First-principles data

At the r2SCAN level, an O atom (neighbours Ga at 1.81 Å (which has 4 O), Ga at 1.89 Å (4 O), In at 2.19 Å (6 O); 2.63 Å from the defect) at an O vacancy (charge +1; the missing O was bonded to 2 Ga and 1 Zn; nearest metals Ga at 1.8 Å, Ga at 1.8 Å, Zn at 2.2 Å, Ga at 3.2 Å and In at 3.4 Å) in amorphous InGaZnO4 of low density (5.24 g/cm³) (remark: not checked against measurements; a learned potential made the glass; this form is never the stable one in HSE06) shows an isotropic ¹⁷O hyperfine coupling of -49.4 MHz, a principal ¹⁷O hyperfine value (smallest in size) of -39.4 MHz, a principal ¹⁷O hyperfine value (middle in size) of -39.5 MHz and a principal ¹⁷O hyperfine value (largest in size) of -69.5 MHz.